When the reaction O-HfBr3* + H2O → O-HfBr2(OH)* + HBr (co-reactant's ligand exchange; following O-H* + HfBr4 → O-HfBr3* + HBr; the grafted Hf is bonded to two O and one OH of the surface) on hydroxylated m-HfO₂(-111) (2.3 terminal OH nm⁻², 2.3 bridging OH nm⁻²) (periodic surface cell, 1.31 nm²) is calculated with transition-state theory on r2SCAN+rVV10 (remark: this method missed its lab check on barriers; a higher saddle may lie on the way; a lower path may exist; other bonds change too; the barrier may be largely the molecule's release from another site; the products lie above the transition state), the log10 k_ads→TS (k in s⁻¹) at 100 °C is -8.6, the log10 k_ads→TS (k in s⁻¹) at 200 °C is -4.0, the log10 k_ads→TS (k in s⁻¹) at 300 °C is -1.0 and the log10 k_ads→TS (k in s⁻¹) at 400 °C is 1.2.
We ran RPBE//r2SCAN+rVV10 on the reaction AlCl2* + F* + SiCl4(g) → AlCl3* + SiFCl3(g) at a top Al atom (originally bonded to 3 N and 3 F) on AlN(0001), with three F for every four top Al atoms (1.33 nm^2 surface supercell) (remark: not checked against measurements; the polar slab has an unscreened field) and found that its ΔE of ligand uptake is -0.29 eV.
When an In atom (bonded to 5 O at 2.08 to 2.15 Å) in a-InGaZnO (In:Ga:Zn = 2:1:2) (defect-free, melt-quenched sample 1) is calculated with r2SCAN (remark: such values missed their lab check, which had only other elements; a learned potential made the glass), the ¹¹⁵In nuclear quadrupole coupling constant (C_Q) is 277 MHz and the ηQ is 0.05.
We ran r2SCAN-D4//ωB97X-D3(BJ) on the gas-phase dissociative electron attachment e⁻ + MoH(CO)5 → Mo(CO)5 + H⁻ (remark: not checked against measurements) and found that its 0 K thermochemical threshold energy is 0.82 eV.
We ran r2SCAN ΔSCF on HSE06 geometries on an Al atom (bonded to 3 O at 1.73 to 1.88 Å; 1.6 Å from the defect's centre; 1.1 Å into the amorphous Al2O3 from the interface) at an O vacancy (charge 0; 1.2 Å into the amorphous Al2O3 from the interface) in a stack of all-amorphous Al₂O₃-on-SiO₂ stack (remark: atoms' shifts narrowly missed their lab check; one small model of the interface; the frozen core made Al's shifts 12% off in test molecules) and found that its Al 2p core-level shift (CLS) referenced to the same atom in the defect-free cell is -1.24 eV.
We ran r2SCAN+rVV10 on La/Nb co-substituted HfO₂ (monoclinic, P21/c) with cation fractions of 6.25% and 6.25%, respectively (Hf₂₈La₂Nb₂O₆₄ SQS supercell, one configuration, matched to the polar phase's (001) plane at 0% biaxial strain, own lowest-energy orientation) (remark: not checked against measurements) and found that its mean strain-clamped static permittivity, electronic plus ionic is 19.2, its out-of-plane static permittivity at fixed strain, long axis along the film normal and twofold axis in plane is 15.9, its mean high-frequency relative permittivity is 4.73, its lowest eigenvalue of the clamped static dielectric tensor is 15.5, its intermediate principal clamped static permittivity ε^S is 20.7 and its largest principal static dielectric constant at fixed strain is 21.5.
When gaseous CF3CHO (name: trifluoroacetaldehyde) is calculated with binary-encounter-Bethe (BEB) theory on Hartree-Fock orbitals with an ωB97M-V threshold (remark: not checked against measurements), the kiz (Maxwellian, Te = 2 eV) is 3.3e-17 m³/s, the kiz (Maxwellian, Te = 3 eV) is 3.7e-16 m³/s, the kiz (Maxwellian, Te = 5 eV) is 3.5e-15 m³/s and the kiz (Maxwellian, Te = 10 eV) is 2.7e-14 m³/s.
When the reaction Mn* + BCl3(g) → [1 B in Mn's place, with 1 Cl adsorbed]* + MnCl2(g) at a top Mn atom (originally bonded to 5 O) on clean MnO(100) surface (1.35 nm^2 surface supercell) is calculated with HSE06-D3(BJ)//r2SCAN+rVV10 (remark: not checked against measurements), the energy of reaction for the conversion is -1.07 eV.
We ran transition-state theory on optB88-vdW//r2SCAN+rVV10 on the reaction [C2H6N]* + MoO2Cl2 → Cl* + [C2H6N]MoO2Cl at a full inhibitor layer of (dimethylamino)trimethylsilane (bound by SiMe3(NMe2) → SiC3H9* + C2H6N*; 0.7 per nm²) on amorphous SiO₂ dried to 1.4 free OH per nm², with strained Si atoms exposed (1.45 nm² slab cell, gas phase at 10 Pa) (remark: not checked against measurements; one patch of a glass that a learned potential made; the slab has a lower form; with estimated vibrations) and found that its log10 of the net turnover frequency in s⁻¹ at 250 °C, neglecting competing reactions is -12.1, its log10 of the net turnover frequency in s⁻¹ at 400 °C, neglecting competing reactions is -9.5 and its log10 of the net turnover frequency in s⁻¹ at 550 °C, neglecting competing reactions is -7.7.
We ran PBE0-D3(BJ)//ωB97X-D3(BJ) on gaseous RuCl4 (name: ruthenium tetrachloride) (remark: not checked against measurements; a ground state's spin is unsure) and found that its ionisation energy (vertical) is 9.56 eV, its adiabatic ionization potential is 9.50 eV, its vertical electron affinity EA_v is 2.93 eV and its adiabatic EA is 4.12 eV.
When the reaction [C2H5O]* + Hf(NMe2)4 → NMe2* + [C2H5O]Hf(NMe2)3 (Hf(NMe2)4 = tetrakis(dimethylamido)hafnium) at a full inhibitor layer of ethanol (bound by EtOH → C2H5O* + ½ H2; 5.9 per nm²), less one molecule per cell, on pristine Mo(110) (simulation cell cross-section 1.54 nm²) is calculated with r2SCAN+rVV10 (remark: the reference layer relaxed to a lower form), the Hf–O distance between the reacting atoms in the transition state is 2.10 Å, the Hf–N distance between the reacting atoms in the transition state is 2.72 Å, the N–Mo distance between the reacting atoms in the transition state is 2.53 Å and the O–Mo distance between the reacting atoms in the transition state is 2.28 Å.
We ran rev-vdW-DF2 on the reaction (Cp)* → cyclo[CCHCHCHCH]* + H* on Si-terminated MnP-type RhSi(011) (axes b < a < c) (remark: this method missed its lab check; the barrier may be too low, as DFT didn't follow the whole path) and found that its intrinsic activation energy of the surface step, from the adsorbed reactant is 1.19 eV.
We ran transition-state theory on r2SCAN+rVV10 on bis(cyclopentadienyl)dihydridomolybdenum adsorbed on a full inhibitor layer of acetylacetone (enol) (bound by Hacac → C5H7O2* + ½ H2; 3.4 per nm²) on clean TiN(100) surface (1.78 nm² slab cell, gas phase at 10 Pa) (remark: not checked against measurements; with estimated vibrations) and found that its lg θeq for molecular adsorption at 250 °C, with no reactions considered is -8.5.
We ran HSE06 (partly with r2SCAN force constants) + T-matrix and Boltzmann transport on As on B's site in BN (F-43m) (charge +1, 1 unpaired electron, no free-carrier scattering) (remark: the same calculation in r2SCAN missed its lab check on dopants that give free carriers; the defect's scattering is probably a little low; leaves out scattering by the defect's spin or reorientation; from a small supercell, whose images affect the defect strongly) and found that its lattice thermal conductivity κL (300 K, 1e17 defects/cm³) is 899 W/(m·K), its lattice thermal conductivity (LTC) with 1 × 10^18 defects/cm^3 at T = 300 K is 859 W/(m·K), its lattice heat conductivity for 1 × 10¹⁹ defects per cubic centimeter at 300 K is 677 W/(m·K), its κL at 300 K with 1 × 10²⁰ defects/cm³ is 329 W/(m·K) and its phonon heat conductivity for 1 × 10²¹ defects per cubic centimeter at 300 K is 102 W/(m·K).
When a C atom (bonded to 3 H and C; the lower in binding energy of 2 such; one of 3 alike) of gaseous (tert-butylimido)tris(diethylamido)niobium (Nb(NtBu)(NEt2)3) (isolated-molecule calculation) is calculated with PBEsol ΔSCF on r2SCAN+rVV10 geometries (remark: its lab check passed, but lacked some of these elements), the binding energy Eb of the carbon 1s level with respect to the vacuum level on a scale anchored to one measured peak is 289.79 eV and the C 1s core-level shift with respect to C bound to 4 H atoms in gaseous CH₄ is -1.05 eV.
When a Cl atom (bonded to Zr, and to 2 Ru of the surface) of intact adsorbed ZrCl4 on Ru(0001) surface with a 1/4 ML p(2×2) oxygen adlayer in hcp hollow sites (adsorbate coverage of 0.99 per nm²) is calculated with r2SCAN ΔSCF on r2SCAN+rVV10 geometries (remark: its lab check passed, but had no case like this), the EB(Cl 2p3/2) (EF = 0, calibrated to one experimental line) is 198.83 eV.
When the gas-phase dissociative ionization e⁻ + GeMe2(NH2)2 → GeMe2(NH2) + NH2⁺ + 2 e⁻ is calculated with B2GP-PLYP-D3(BJ)//ωB97X-D3(BJ) (remark: not checked against measurements), the 0 K thermochemical threshold energy is 14.79 eV.
When a Y atom (bonded to 6 O at 2.17 to 2.45 Å; 0.3 Å into the amorphous SiO2 from the interface) in a stack of all-amorphous Y₂O₃-on-SiO₂ stack is calculated with r2SCAN ΔSCF on HSE06 geometries (remark: atoms' shifts narrowly missed their lab check; one small model of the interface; includes this model's interface dipole), the Y 3d CLS vs. mean BE inside a-Y₂O₃ is 0.69 eV.
We ran LAK on r2SCAN geometries on an In atom (bonded to 5 O; 2.77 Å from the defect) at interstitial H (charge +1; as a hydroxyl; nearest metals Zn at 2.4 Å, Ga at 2.4 Å, In at 2.4 Å, Ga at 2.8 Å and In at 2.8 Å) in a-InGaZnO (In:Ga:Zn = 1:2:1) (remark: such values missed their lab check, which had only other elements; a learned potential made the glass) and found that its ¹¹⁵In nuclear quadrupole coupling constant (C_Q) is -164 MHz.
We ran rev-vdW-DF2 on SiH₂CH₃* dissociation into CH₃* and SiH₂* on the Co/Si-terminated CoSi₂(110) surface and found that its C–Si distance in the transition state, breaking bond is 2.28 Å, its transition-state imaginary-mode wavenumber with immobile slab atoms, sign dropped is 146 cm^-1, its net atomic Bader charges summed over the adsorbate in the transition state is -0.14 e and its ZPE(TS) − ZPE(reactant state) is -0.03 eV.
When the gas-phase reaction In(nPr)3 → InH(nPr)2 + propene is calculated with transition-state theory on ωB97M-V//PBE0-D3(BJ) (remark: not checked against measurements), the log10 of the first-order rate coefficient at the high-pressure limit, in s⁻¹, at 200 °C is -2.4, the log10 of the first-order rate coefficient at the high-pressure limit, in s⁻¹, at 300 °C is 0.4 and the log10 of the first-order rate coefficient at the high-pressure limit, in s⁻¹, at 400 °C is 2.5.
We ran r2SCAN on an O vacancy (charge +1; the missing O was bonded to 1 Ga and 3 Zn; nearest metals Ga at 1.7 Å, Zn at 1.9 Å, Zn at 2.2 Å, Zn at 2.7 Å and Zn at 3.3 Å) in amorphous Ga-Zn mixed oxide with a molar Ga-to-Zn ratio of 1:5 (remark: not checked against measurements; a learned potential made the glass; the structure isn't a minimum in HSE06; this form is never the stable one in HSE06) and found that its In, Ga and H hyperfine-induced ESR width (SD of the full spectrum about its centre) is 18.3 mT, its RMS field spread σB of the whole In, Ga and H EPR hyperfine pattern about its center of gravity (largest single-nucleus contribution excluded) is 0.3 mT and its fractional spin participation ratio in a supercell of approximately 150 atoms is 0.076.
We ran ωB97M(2)//PBE0-D3(BJ) on the gas-phase reaction Si3H8 + NH3 → SiH(SiH3)2(NH2) + H2 and found that its reaction enthalpy at 298 K is -20.9 kJ/mol.
When the reaction Ru(tmm)(CO)3 → C7H5O3Ru* + H* (by C-H scission; Ru(tmm)(CO)3 = tricarbonyl(trimethylenemethane)ruthenium) at a full inhibitor layer of butanethiol (bound by BuSH → C4H9* + S* + ½ H2; 2.7 per nm²), less one molecule per cell, on pristine W(110) (simulation cell cross-section 1.48 nm²) is calculated with rev-vdW-DF2//r2SCAN+rVV10 (remark: not checked against measurements; no path to this product was searched; other bonds change too; the inhibitors move aside, over an unknown barrier), the reaction energy to the adsorbed products, relative to the separated reactants is -3.66 eV.